{"compound": "4-atom Sn cluster on H-covered Si(100)-(2×1), each dimer atom bearing one H", "system": "most stable structure located, not reacted with the substrate", "method": "DFT (PBEsol)", "remark": "the same calculation in r2SCAN+rVV10 missed its lab check; rests on an intact structure that is metastable against reacting with the surface; the program warned about an electronic state", "cluster binding energy per atom with respect to atoms in vacuum (> 0 if bound) [eV]": 2.65}
{"compound": "a 5-atom Pt cluster on monolayer MoTe2", "system": "lowest form found, unreacted with the surface", "method": "rev-vdW-DF2", "remark": "the same calculation in r2SCAN+rVV10 missed its lab check; the program warned about an electronic state", "cluster binding energy per atom with respect to atoms in vacuum (> 0 if bound) [eV]": 4.09}
{"compound": "3-atom Pd cluster on TiN(111) terminated by a complete F layer at the positions of the next N layer", "system": "most stable structure located, not reacted with the substrate", "method": "RPBE", "remark": "the same calculation in r2SCAN+rVV10 missed its lab check; rests on an intact structure that is metastable against reacting with the surface; an idealized termination", "cluster binding energy per atom with respect to atoms in vacuum (> 0 if bound) [eV]": 1.06}
{"compound": "a 3-atom Sn cluster on Ru(0001), with a full layer of H in fcc hollows", "system": "lowest form found, unreacted with the surface", "method": "DFT (PBEsol)", "remark": "the same calculation in r2SCAN+rVV10 missed its lab check; the program warned about an electronic state; a cluster reacted with the surface in this method", "cluster binding energy per atom with respect to atoms in vacuum (> 0 if bound) [eV]": 3.85}
{"compound": "Nb_4 cluster on the clean RuAl(110) surface", "system": "most stable structure located, not reacted with the substrate", "method": "DFT (PBEsol)", "remark": "the same calculation in r2SCAN+rVV10 missed its lab check; the program warned about an electronic state", "cluster binding energy per atom with respect to atoms in vacuum (> 0 if bound) [eV]": 7.19}